PBEsol predicts that rhombohedral Fe3NiSi4 (R3, rhombohedral) has a formation enthalpy of -0.64 eV atom⁻¹.
PBEsol gives orthorhombic MnAu5 (Amm2, orthorhombic) (remark: not the ground state) a formation enthalpy of 0.02 eV atom⁻¹.